First-principles data

Within r2SCAN, tetragonal TiRuRhSb (I-4m2) is found to have an absorption of a small sphere in water (400 to 700 nm) of 7.0 μm²/μm³ and an absorption of a small sphere in water (700 to 1350 nm) of 3.0 μm²/μm³.

tetragonal La2Pd4GaAl3 (P-4m2) was studied in r2SCAN, where its states at the Fermi level equals 0.68 per eV per atom.

CuFeS4 (P2/m) was studied in r2SCAN, where its field gradient Vzz (Cu) equals 0.54 ×10²¹ V/m², its field gradient's asymmetry (Cu) equals 0.84, its quadrupole coupling size (Cu) equals 2.86 MHz, its highest NQR line (Cu) equals 1.59 MHz, its field gradient Vzz (Fe) equals 1.20 ×10²¹ V/m² and its field gradient's asymmetry (Fe) equals 0.24.

Within r2SCAN, CoRuRh2 (P4/mmm) is found to have a states at the Fermi level of 0.88 per eV per atom.

Within r2SCAN, MgNi3Ge2 (P63/mmc) is found to have a reflectance (450 nm) of 46 %, a reflectance (550 nm) of 54 %, a reflectance (633 nm) of 55 % and a reflectance (650 nm) of 56 %.

Within r²SCAN shifted to the HSE06 gap, HoAG (Ho3Al5O12) (remark: 4f levels left out) is found to have a refractive index at long wavelengths of 1.79, an electronic permittivity of 3.21, a refractive index at 589 nm of 1.81, a Abbe number of 66, an onset of direct absorption at 1 per μm of 6.93 eV and a calculated onset above band gap of 0.58 eV. Measurements on Ho3Al5O12 (Ia-3d) find a refractive index of 1.863 (garnet, single crystal, at 589 nm).

tetragonal Ag2PbCdF8 (I-4m2) was studied in r2SCAN, where its states at Fermi level with spin-orbit coupling equals 0.23 per eV per atom.

K2NaBO3 (C2) was studied in r2SCAN, where its electrons per atom (filled shells, K 3p) equals 5.9, its band centre from the valence band top (filled shells, K 3p) equals -12.76 eV, its electrons per atom (filled shells, B 2p) equals 1.1, its band centre from the valence band top (filled shells, B 2p) equals -3.72 eV, its electrons per atom (filled shells, O 2p) equals 5.1 and its band centre from the valence band top (filled shells, O 2p) equals -2.11 eV.

orthorhombic ScTi5In2 (Amm2) was studied in r2SCAN, where its mean Bader charge (Sc) equals 1.26 e, its mean Bader charge (Ti) equals 0.46 e and its mean Bader charge (In) equals -1.78 e.

Within r2SCAN, cubic La4Sn3 (I-43d) (remark: metallic, and in good metals electrons carry most of the heat) is found to have a bulk over shear modulus of 1.70, a longitudinal sound speed of 3.69 km/s, a transverse sound speed of 2.12 km/s, a mean sound speed of 2.35 km/s, a Debye temperature of 216 K and a minimum lattice thermal conductivity of 0.42 W/(m K).

Within r2SCAN, orthorhombic AuSn4Sb (Cmcm) is found to have an electrons per atom (filled shells, Au 5d) of 9.6, a band centre from the Fermi level (filled shells, Au 5d) of -4.90 eV, an electrons per atom (filled shells, Sn 5s) of 1.6, a band centre from the Fermi level (filled shells, Sn 5s) of -7.03 eV, an electrons per atom (filled shells, Sn 5p) of 2.5 and a band centre from the Fermi level (filled shells, Sn 5p) of -3.27 eV.

monoclinic MnPaI6 (C2/m) was studied in r²SCAN+U+rVV10, where its sizes of spin moments (with spin-orbit coupling, Mn) equals 4.61 μB, its sizes of spin moments (with spin-orbit coupling, Pa) equals 0.98 μB and its net spin moment (with spin-orbit coupling) equals 5.93 μB per formula unit.

Within r²SCAN+U, rhombohedral Cu3ZnF7 (R3m) is found to have a magnetisation of 0.15 T and a spin polarisation at Fermi level of -100 %.

Within r2SCAN, cubic Ba2Sr6RhPd (Fm-3m) is found to have a formation energy of -0.21 eV per atom.

Within r2SCAN, orthorhombic LiAlSe2 (Pna21) is found to have a quadrupole coupling size (Al) of 0.650 MHz and a highest NQR line (Al) of 0.194 MHz.

anti-K2NiF4-type Ca4Sb2O was studied in r²SCAN+rVV10, where its gap slope with pressure equals -33.2 meV/GPa, its calculated gap slope with log volume equals 1.83 eV, its calculated least direct gap slope with log volume equals 1.40 eV and its hydrostatic bulk modulus equals 55.2 GPa.